Calculated properties

Hf$_{2}$AlN MAX phase
functional: the Boltzmann equation for a metal (r2SCAN, scaled by Ziman's formula, with PBEsol's spin-orbit correction)
phonon-limited electrical resistivity at 77 K from the Ziman formula: 2.46 μΩ-cm

cubic VIr$_{3}$ [Pm$\bar{3}$m]
functional: the Boltzmann equation for a metal (r2SCAN, scaled by Ziman's formula, with PBEsol's spin-orbit correction)
phonon-limited electrical resistivity at 77 K from the Ziman formula: 1.81 μΩ-cm

orthorhombic TaNbW [Fmm2]
functional: the Boltzmann equation for a metal (r2SCAN, scaled by Ziman's formula, with PBEsol's spin-orbit correction)
phonon-limited electrical resistivity at 77 K from the Ziman formula: 1.81 μΩ-cm

ScIn2Te4 [R-3m]
functional: the Boltzmann equation for a metal (r2SCAN, scaled by Ziman's formula, with PBEsol's spin-orbit correction)
phonon-limited electrical resistivity at 77 K from the Ziman formula: 43.17 μΩ-cm

tetragonal TaNbSe [P4/nmm]
functional: the Boltzmann equation for a metal (r2SCAN, scaled by Ziman's formula, with PBEsol's spin-orbit correction)
phonon-limited electrical resistivity at 77 K from the Ziman formula: 17.35 μΩ-cm

tetragonal ScHfN$_{2}$ [I4$_{1}$/amd], spin-orbit: if heavy
functional: the Boltzmann equation for a metal (r2SCAN, scaled by Ziman's formula, with PBEsol's spin-orbit correction)
phonon-limited electrical resistivity at 77 K from the Ziman formula: 0.79 μΩ-cm

trigonal Y$_{3}$As$_{2}$Te [P$\bar{3}$m1]
functional: the Boltzmann equation for a metal (r2SCAN, scaled by Ziman's formula, with PBEsol's spin-orbit correction)
phonon-limited electrical resistivity at 77 K from the Ziman formula: 3.02 μΩ-cm

rhombohedral HfNb$_{2}$C$_{2}$ [R$\bar{3}$m], spin-orbit: if heavy
functional: the Boltzmann equation for a metal (r2SCAN, scaled by Ziman's formula, with PBEsol's spin-orbit correction)
phonon-limited electrical resistivity at 77 K from the Ziman formula: 1.62 μΩ-cm

orthorhombic W$_{2}$BeB [Amm2]
functional: the Boltzmann equation for a metal (r2SCAN, scaled by Ziman's formula, with PBEsol's spin-orbit correction)
phonon-limited electrical resistivity at 77 K from the Ziman formula: 2.06 μΩ-cm

Pt7Sb [Fm-3m]
functional: the Boltzmann equation for a metal (r2SCAN, scaled by Ziman's formula, with PBEsol's spin-orbit correction)
phonon-limited electrical resistivity at 77 K from the Ziman formula: 15.50 μΩ-cm

rhombohedral HfNbC$_{2}$ [R$\bar{3}$m]
functional: the Boltzmann equation for a metal (r2SCAN, scaled by Ziman's formula, with PBEsol's spin-orbit correction)
phonon-limited electrical resistivity at 77 K from the Ziman formula: 2.20 μΩ-cm

YbSn3 [Pm-3m]
functional: the Boltzmann equation for a metal (r2SCAN, scaled by Ziman's formula, with PBEsol's spin-orbit correction)
phonon-limited electrical resistivity at 77 K from the Ziman formula: 3.91 μΩ-cm